Simulation summary

Compound & Symmetry & Functional & Remark & Energy of mixing from Y2TaNbO8 and Al2TaNbO8 in the P2 structure [meV/atom] \\
\hline
YAlTaNbO8 & P2 & DFT (PBEsol) & doubtful: it includes the strain energy of another functional's geometry & 72.38 \\